Simulation summary

intermetallic Cu<sub>3</sub>Ag<sub>3</sub>Sn<sub>2</sub> [#25] (-1% (001) biaxial strain) was studied in DFT-LDA, where its density of states within about 0.2 eV of the Fermi level equals 0.270 states/eV per atom.